DFT results

trigonal As2 Se3 in No. 164, (0001) slab, outermost layer Se, subsurface As, from the bulk band edges
functional: HSE06
electron affinity χ: 4.52 eV

rossite (CaV$_{2}$O$_{6}$·4H$_{2}$O), (011) slab, outermost layer H, subsurface H (out of OH), OH$_{2}$ (out of O$_{2}$H$_{2}$), O (out of O$_{2}$H$_{2}$), H, O (out of OH), OH and Ca, from the bulk band edges
functional: r²SCAN
electron affinity χ: 2.74 eV

rhombohedral ordered MgSe$_{0.5}$S$_{0.5}$ in No. 166, (10$\bar{1}$7) slab, outermost layer half a plane of Se, subsurface Mg, from the bulk band edges
functional: r²SCAN
electron affinity χ: 3.04 eV

tetragonal Te1 V1 in No. 129, (001) slab, outermost layer Te, subsurface 2 V, from the bulk band edges
functional: r2SCAN+rVV10
electron affinity χ: 4.43 eV

monoclinic C$_{4}$H$_{8}$CuN$_{4}$O$_{8}$ in No. 15, (110) slab, outermost layer O, subsurface H, from the bulk band edges
functional: r2SCAN+rVV10
electron affinity χ: 5.28 eV

LiCrP2O7 in P21, (100) surface, ending in O over O, from the bulk band edges
functional: r2SCAN+U
electron affinity χ: 4.96 eV

rhombohedral Co1 Fe1 La2 O6 in No. 148, (10$\bar{1}$1) slab, outermost layer half a plane of LaO, subsurface O and Co, from the bulk band edges
functional: r2SCAN+U
electron affinity χ: 3.13 eV

orthorhombic As4 Ca3 In2 in No. 58, (100) slab, outermost layer half a plane of Ca, subsurface In, from the bulk band edges
functional: r2SCAN+rVV10
electron affinity χ: 2.96 eV

tetragonal Fe1 O4 V2 in No. 88, (101) slab, outermost layer half a plane of V, subsurface Fe, from the bulk band edges
functional: r2SCAN+U
electron affinity χ: 2.58 eV

antifluorite Mg$_{2}$C, (110) slab, outermost layer Mg$_{2}$C, subsurface Mg$_{2}$C, from the bulk band edges
functional: HSE06
electron affinity χ: 2.93 eV

tetragonal Mg1 O6 Ta2 in No. 136, (101) slab, outermost layer O, subsurface half a plane of Mg and O, from the bulk band edges
functional: HSE06
electron affinity χ: 3.19 eV

monoclinic S2 Se1 Zn3 in No. 9, (101) slab, outermost layer S2 Se1 Zn3, subsurface S2 Se1 Zn3, from the bulk band edges
functional: HSE06
electron affinity χ: 3.58 eV

tetragonal N1 Nb1 in No. 109, (001) slab, outermost layer N, subsurface Nb, from the bulk band edges
functional: r²SCAN
electron affinity χ: 4.79 eV

orthorhombic La1 O3 Tm1 in No. 62, (001) slab, outermost layer 2 O, subsurface O, from the bulk band edges
functional: r²SCAN
remark: 4f levels left out
electron affinity χ: 0.64 eV

BiNbO4 in Pnna, (100) surface, ending in 2 O over NbO2, from the bulk band edges
functional: HSE06
electron affinity χ: 3.19 eV

orthorhombic Ag1 Ba1 O9 P3 in No. 19, (001) slab, outermost layer O, subsurface O and BaO, from the bulk band edges
functional: r²SCAN
electron affinity χ: 1.88 eV

tetragonal O2 Sc2 Te1 in No. 139, (103) slab, outermost layer O, subsurface Sc$_{2}$Te, from the bulk band edges
functional: HSE06
electron affinity χ: 3.95 eV

triclinic Cs2 N4 Ni1 O12 in No. 2, (010) slab, outermost layer O (out of 3 O), subsurface N, 2 O (out of 3 O) and O, from the bulk band edges
functional: r2SCAN+U
electron affinity χ: 3.31 eV

monoclinic Ba1 O2 Sn1 in No. 14, (100) slab, outermost layer Sn, subsurface O, from the bulk band edges
functional: HSE06
electron affinity χ: 2.30 eV

tetragonal Ag2 Ba1 O2 in No. 141, (001) slab, outermost layer half a plane of Ag, subsurface O, from the bulk band edges
functional: HSE06
electron affinity χ: 1.59 eV

monoclinic Se4 V1 in No. 15, (010) slab, outermost layer Se, subsurface 2 Se, from the bulk band edges
functional: r2SCAN+rVV10
electron affinity χ: 4.07 eV

hexagonal C6 Co1 N6 Y1 in No. 194, (10$\bar{1}$0) slab, outermost layer 2 N, subsurface Y, from the bulk band edges
functional: r²SCAN
electron affinity χ: 3.09 eV

orthorhombic ordered Sr$_{0.5}$Ca$_{1.5}$Sn in No. 26, (011) slab, outermost layer SrSn, subsurface Ca, from the bulk band edges
functional: r²SCAN
electron affinity χ: 2.61 eV

monoclinic C$_{10}$H$_{12}$Br$_{4}$N$_{2}$Pb in No. 12, (010) slab, outermost layer 2 H, subsurface 2 C, C$_{2}$H$_{2}$, 2 C and N$_{2}$H$_{2}$Br$_{2}$, from the bulk band edges
functional: HSE06
electron affinity χ: 2.98 eV

olivine Mn$_{2}$GeS$_{4}$, (121) slab, outermost layer S, subsurface 2 S, from the bulk band edges
functional: r²SCAN
electron affinity χ: 4.48 eV

tetragonal ordered AlSb$_{0.5}$As$_{0.5}$ in No. 122, (101) slab, outermost layer half a plane of Al, subsurface Sb, from the bulk band edges
functional: HSE06
electron affinity χ: 3.37 eV

rhombohedral ordered BaTe$_{0.5}$Se$_{0.5}$ in No. 166, (21$\bar{3}$4) slab, outermost layer Ba$_{2}$TeSe, subsurface Ba$_{2}$TeSe, from the bulk band edges
functional: HSE06
electron affinity χ: 2.33 eV

tetragonal Cu2 O5 S2 Sc2 Sr3 in No. 139, (101) slab, outermost layer ScO, subsurface O, from the bulk band edges
functional: r²SCAN
electron affinity χ: 1.69 eV

tetragonal Ag2 Mg1 Se4 Ti1 in No. 82, (001) slab, outermost layer half a plane of AgMg, subsurface 2 Se, from the bulk band edges
functional: r2SCAN+rVV10
electron affinity χ: 5.21 eV

cubic Ge1 O8 Sr6 in No. 225, (100) slab, outermost layer O, subsurface Sr$_{4}$O$_{2}$, from the bulk band edges
functional: r²SCAN
electron affinity χ: 1.56 eV

rhombohedral Ag3 Bi1 Te3 in No. 148, (10$\bar{1}$1) slab, outermost layer Te, subsurface Ag, from the bulk band edges
functional: r2SCAN+rVV10
electron affinity χ: 4.16 eV

trigonal Ag3 C6 Co1 N6 in No. 162, (0001) slab, outermost layer half a plane of Ag, subsurface 3 N, from the bulk band edges
functional: r²SCAN
electron affinity χ: 3.29 eV